Computed values

Q: What does PBE give for AsSbSeTe2 (space group Imm2)?
A: The electronic DOS in a window of about ±0.4 eV centered on the Fermi energy is 0.565 states/eV per atom.